LAK predicts that a vacancy on an O site in a stack of m-HfO2(001) with TiN(111) electrodes on both sides (4.7 angstrom from the electrode's outer atomic plane at interface no. 2, inside monoclinic HfO2, bonding partners 3 Hf, 6.3×10¹³ per square centimetre) (remark: one site in one model; not checked against measurements) has a formation energy at the electrode's Fermi level (against O2 molecules) of 6.47 eV, a scavenging energy to move this site's O into the electrode (negative if favourable) (on an inner site of the electrode's N, which is pushed towards the interface or into it) of 6.59 eV, a scavenging energy to move this site's O into the electrode (negative if favourable) (in a vacancy of N that the electrode already has) of 1.77 eV and an energy to move this site's O to the nearer interface (negative if favourable) of 0.91 eV.